Simulation summary

Calculations on FeWCl6 (Pmma) with r2SCAN+U+rVV10 yield a net spin moment of 0.00 Bohr magnetons per atom. With r2SCAN+rVV10, we obtain for Ge2SiP4 (Pnma) an E_form of -0.03 eV atom⁻¹.